Calculations on a parallel bilayer of GaSe-type AlSe on HfSe2 sliding from AbC AbbA to AbC BccB stacking (site letters run upward, cations lowercase and anions uppercase, layers constrained to equal in-plane lattice constants) with r²SCAN+rVV10 (remark: not checked against measurements) yield a sliding barrier out of AbC AbbA stacking of 18.99 meV per unit cell, a ΔE/A for sliding out of AbC AbbA stacking of 1.563 meV/Å^2, an interlayer sliding barrier for sliding away from AbC BccB stacking of 7.87 meV per unit cell and a peak interlayer shear stress (out of AbC AbbA stacking) of 335 MPa.
Calculations on an antiparallel bilayer of GaSe-type AlSe on ZrS2 sliding from AbC AccA to AbC BaaB stacking (site letters run upward, cations lowercase and anions uppercase, layers constrained to equal in-plane lattice constants) with r²SCAN+rVV10 (remark: not checked against measurements) yield a sliding barrier height leaving AbC AccA stacking of 18.53 meV per unit cell, an activation energy for interlayer sliding per unit area from AbC AccA stacking of 1.554 meV/Å^2, a sliding barrier height leaving AbC BaaB stacking of 6.57 meV per unit cell and a peak shear stress between the layers when sliding away from AbC AccA stacking of 317 MPa.